Computed values

Sn2S3Te in P-3m1, biaxially strained by +1% in the (0001) plane
functional: SevenNet-0+D3(BJ) (machine-learned potential)
remark: without LO-TO splitting
top optical phonon: 261 cm-1

In5P4As in Imm2
functional: DFT-PBEsol
energy of formation: -0.20 eV/atom

VMgI4 in R-3m
functional: rVV10
shear modulus (Hill average): 11.46 GPa
Young's modulus (Hill average): 29.26 GPa
elastic constant C11: 53.51 GPa
elastic constant C12: 16.49 GPa
elastic constant C13: 9.87 GPa
elastic constant C33: 28.44 GPa

LaZrCo2Sn2 in P-3m1, on the lattice of LaZrCo2Ge2
functional: DFT-PBEsol
lowest optical phonon at the zone centre (negative if imaginary): 141.9 cm⁻¹